Simulation summary

At the G0W0@r²SCAN level, MnAgF3 (R-3c, No. 167) (start: r²SCAN) shows a G₀W₀(r²SCAN) bandgap of 3.41 eV, a smallest same-spin direct gap from G0W0 on top of r²SCAN of 3.51 eV, a spin splitting of the conduction band edge (r2SCAN+G0W0) of 0.00 eV and a VBM spin splitting from G0W0 with an r2SCAN starting point of 0.00 eV.
At the G0W0@r²SCAN level, rutile-type FeF2 (start: r²SCAN) shows a G₀W₀(r²SCAN) bandgap of 4.08 eV, a smallest same-spin direct gap from G0W0 on top of r²SCAN of 4.32 eV, a spin splitting of the conduction band edge (r2SCAN+G0W0) of 0.00 eV and a VBM spin splitting from G0W0 with an r2SCAN starting point of 0.00 eV.
At the G0W0@r²SCAN level, CrO (Cmcm) (start: r²SCAN) shows a G₀W₀(r²SCAN) bandgap of 2.53 eV, a smallest same-spin direct gap from G0W0 on top of r²SCAN of 2.67 eV, a spin splitting of the conduction band edge (r2SCAN+G0W0) of 0.00 eV and a VBM spin splitting from G0W0 with an r2SCAN starting point of 0.00 eV.
At the G0W0@r²SCAN level, FeKCs2F6 (Fm-3m, No. 225) (start: r²SCAN) shows a G₀W₀(r²SCAN) bandgap of 6.59 eV, a smallest same-spin direct gap from G0W0 on top of r²SCAN of 8.39 eV, a spin splitting of the conduction band edge (r2SCAN+G0W0) of 2.18 eV and a VBM spin splitting from G0W0 with an r2SCAN starting point of 1.80 eV.